Calculated properties

## amorphous Al2O3 with 7.2 OH/nm², reaction Mo(CO)6 → Mo(CO)5* + CO at a full inhibitor layer of acetylacetone (enol) (bound by Hacac + OH* → C5H7O2* + H2O; 3.6 per nm²), less one molecule per cell,, A = 1.11 nm² per cell
ωB97M-V//r2SCAN+rVV10 results
remark: not checked against measurements; one patch of a glass that a learned potential made; the slab has a lower form
transition-state energy (relative to the separated reactants): 0.99 eV
activation barrier (from the adsorbed state): 1.53 eV
reaction energy (from the separated reactants to the adsorbed products): 0.71 eV
reaction energy (from the separated reactants to the separated products): 0.56 eV

## amorphous TiO2 with 4.1 OH/nm², reaction O-H* + MoO2Cl2 → O-MoO2Cl* + HCl at a full inhibitor layer of acetylacetone (enol) (bound by Hacac + OH* → C5H7O2* + H2O; 2.0 per nm²), less one molecule per cell,, A = 1.46 nm² per cell
optB88-vdW//r2SCAN+rVV10 results
remark: not checked against measurements; from a constrained structure, not a true saddle; one patch of a glass that a learned potential made
transition-state energy (relative to the separated reactants): -0.46 eV
activation barrier (from the adsorbed state): 0.61 eV
shift of the transition-state energy by the inhibitor (inhibited less uninhibited surface, each at its best site): 0.32 eV

## bare (110) face of tungsten, reaction HfCp2Me2 → Hf(C5H5)2Me* + Me* (HfCp2Me2 = bis(cyclopentadienyl)dimethylhafnium) at a full inhibitor layer of (dimethylamino)trimethylsilane (bound by SiMe3(NMe2) → SiC5H14N* + ½ H2; 2.0 per nm²), A = 1.48 nm² per cell
optB88-vdW//r2SCAN+rVV10 results
remark: not checked against measurements; the inhibitors move aside, over an unknown barrier
transition-state energy (relative to the separated reactants): 1.09 eV
activation barrier (from the adsorbed state): 1.91 eV
shift of the transition-state energy by the inhibitor (inhibited less uninhibited surface, each at its best site): 2.65 eV

## bare Mo(110), reaction MoO2Cl2 → MoO2Cl* + Cl* at a full inhibitor layer of HCOOH (bound by HCOOH → CHO2* + ½ H2; 7.2 per nm²), 1.54 nm² cell
rev-vdW-DF2//r2SCAN+rVV10 results
remark: not checked against measurements; the top may be a constrained point on the way into the layer
transition-state energy (relative to the separated reactants): 0.91 eV